Crystal & Symmetry & Method & Offset of the lowest direct gap above the band gap computed with DD-r²SCANH [eV] \\
\hline
GaTaO4 & Pc & DD-r²SCANH with spin-orbit coupling & 0.03 \\
AgLuSe2 & P212121 & DD-r²SCANH with spin-orbit coupling & 0.00 \\
LiCs2PO4 & Cmc21 & DD-r²SCANH with spin-orbit coupling & 0.01 \\
CsHfF5 & Pnma & DD-r²SCANH with spin-orbit coupling & 0.00 \\
aragonite-type SrCO3 & - & DD-r²SCANH with spin-orbit coupling & 0.03 \\
Mg3PoSe2 & Cmc21 & DD-r²SCANH with spin-orbit coupling & 0.00 \\
tetragonal LiBO2 & - & DD-r²SCANH & 0.07 \\
NaTlS2 & P63/mmc & DD-r²SCANH with spin-orbit coupling & 0.14 \\
ZnP2O6 & C2 & DD-r²SCANH with spin-orbit coupling & 0.03 \\
WZnPb2O6 & Pmn21 & DD-r²SCANH with spin-orbit coupling & 0.05 \\
NaAuO & I4/mmm & DD-r²SCANH with spin-orbit coupling & 0.49 \\
Zn3Cs2TeS3 & Cc & DD-r²SCANH with spin-orbit coupling & 0.00 \\
Cu2BaS2 & Pnma & DD-r²SCANH with spin-orbit coupling & 0.00 \\
HgMgO2 & R-3m & DD-r²SCANH with spin-orbit coupling & 0.51 \\
AlRb2S2I & Ama2 & DD-r²SCANH with spin-orbit coupling & 0.08 \\
YLiTe2 & R-3m & DD-r²SCANH with spin-orbit coupling & 1.23 \\
LiSiBO4 & I-4 & DD-r²SCANH & 0.51 \\
AgCsBr2 & Cmcm & DD-r²SCANH with spin-orbit coupling & 0.39 \\
Li3NbO4 & Pmn21 & DD-r²SCANH with spin-orbit coupling & 0.19 \\
PtPbF6 & R-3m & DD-r²SCANH with spin-orbit coupling & 0.26 \\
PTeO4F & Cc & DD-r²SCANH with spin-orbit coupling & 0.10 \\
Mg2SiO4 & I-42d & DD-r²SCANH & 0.05 \\
GaSeBr & P21/c & DD-r²SCANH with spin-orbit coupling & 0.00 \\
B3AsS2 & R3m & DD-r²SCANH with spin-orbit coupling & 1.34 \\